Within DFT (PBEsol), CaHgO2 (calcium mercury oxide) [C2/m] is found to have a volume of 17.0 Å³ per atom.
Within DFT (PBEsol), Mg2PtPd3 [Cmmm] is found to have a volume of 15.2 Å³ per atom.
Within DFT (r2SCAN), LaRuIn [P-62m] is found to have a volume of 22.9 Å³ per atom.
Within HSEsol+SOC, Sc4BiTe3 [Cmmm] is found to have a volume of 24.7 Å³ per atom.